compound; symmetry; case; theory; remark; result
YNiZn4; P-6m2; Ga-for-Zn substitution (Ga_{Zn}) (8-fold site), 8.33% Ga substitution; r²SCAN; -; "unit-cell edge length a 5.142 Å; unit-cell edge length c 4.140 Å; average nearest-neighbor distance at the 8-coordinate dopant site 2.574 Å; volume change per atom 0.210 %"
Pd5InSe; P4/mmm; Sn substituting for In, 1 in 4; rev-vdW-DF2; -; electronic DOS in a window of about ±0.4 eV centered on the Fermi energy 0.473 states/eV per atom
Zr2AuAg; P4mm; (1 1 0) surface plane, 7.4 Å thick film; r2SCAN+SOC; -; E_vac − EF 4.14 eV
Cd8SSeTe6; R3m; neutral Cd monovacancy (V_{Cd}) (site 5 of 8), 48-atom cell, μi = μi(pure element); PET-OMAD-S (machine-learned potential); -; E_form 2.32 eV
Pd2SeS3; P21; (1 0 0) surface plane, 11.5 Å thick film; r²SCAN; -; theoretical energy gap 0.31 eV
MgAu4Zn2Al; R-3m; Ge-for-Al substitution (Ge_{Al}), 1 in every 4 substituted; MACE-MPA-0 (machine-learned potential); -; substitution energy 1.10 eV
Mg2Pd3Sn; P-3m1; (11-20) surface plane, 11.3 Å thick film; HSE03; doubtful: it includes the strain energy of another functional's geometry; γ_surf 1.02 J m⁻²
RuPt6Pd; P4/mmm; neutral Pd monovacancy (V_{Pd}), 32-atom cell, μi = μi(pure element); r2SCAN+SOC; doubtful: it includes the strain energy of another functional's geometry; E_form 0.97 eV
tin ditelluride; P-3m1; (0001) surface plane, 17.1 Å thick film; HISS; -; theoretical energy gap 0.00 eV
Ni3Sn; Pmmn; (0 0 1) surface plane, 9.0 Å thick film; r²SCAN; -; electronic DOS in a window of about ±0.2 eV centered on the Fermi energy 0.945 states/eV per atom
Cs2PdS2; Cmc21; (100) surface, 5.5 Å film; HSE12+SOC; doubtful: the gap is so narrow that the bands may be crossed or inverted; theoretical direct band gap 0.092 eV
Ni4Au3In3; P2/m; -; GGA-PBEsol; -; formation energy from the elements -0.08 eV atom⁻¹
Sn3SiGe; Imma; -; PET-OMAD-S (machine-learned potential); -; "speed of sound (longitudinal, polycrystalline) 3.878 km s⁻¹; transverse sound velocity vt of the polycrystalline aggregate 2.020 km s⁻¹; ΘD (elastic) 219.2 K"
Zr2Pd2Au; Cmcm; -; EAM (force field); -; lowest optical phonon frequency at Γ (imaginary shown as negative) 59.60 1/cm
NbW3SSe7; Pm; neutral Se vacancy (site 2 of 7), 24-atom cell; r2SCAN+rVV10; -; electronic DOS in a window of about ±0.4 eV centered on the Fermi energy 0.372 states/eV per atom
PdNi5Se8; I-4m2; neutral Se interstitial (Se_{i}), 28-atom cell, μi = μi(pure element); HSE; doubtful: it includes the strain energy of another functional's geometry; E_form 1.83 eV
V3Mn2Fe; P4/mmm; -; PBEsol+DMFT; -; "largest persistent d-electron local moment in the paramagnet 0.924 μB; instantaneous d-shell moment (maximum over sites) 2.014 μB; ratio of the quasiparticle effective mass to the band mass 1.868"
Sr2SbSnAs; P-1; Se-for-As substitution (Se_{As}), 1 in every 6 substituted; HSE; -; "theoretical largest Eg near the Fermi energy 0.608 eV; theoretical energy separation between the highest filled and lowest empty states 0.000 eV"
CaPt3Si; I4mm; -; HSE; -; lowest optical phonon frequency at Γ (imaginary shown as negative) 96.75 1/cm
Li3RuO4; P2/c; -; HSE; -; "unit-cell edge length a 5.099 Å; lattice parameter b 5.842 Å; unit-cell edge length c 5.071 Å"
BaMgS2; -; film, in (001) orientation,, ≈9-Å-thick layer, indices in the ordered crystal's lattice basis; r²SCAN; -; valence band maximum below the vacuum level 4.50 eV
BaCrP2O7; P-1; neutral O monovacancy (V_{O}) (site 3 of 7), 44-atom host supercell; HSE; -; "average outward movement of the atoms coordinating the defect site -0.152 Å; maximum host-atom displacement 0.157 Å"
Pt2Pd5Al; Pbam; -; r²SCAN; -; "unit-cell edge length a 5.487 Å; lattice parameter b 10.97 Å; unit-cell edge length c 3.927 Å"
A15 trivanadium silicide; Pm-3n; -; optB88-vdW; -; electronic DOS in a window of about ±0.4 eV centered on the Fermi energy 1.289 states/eV per atom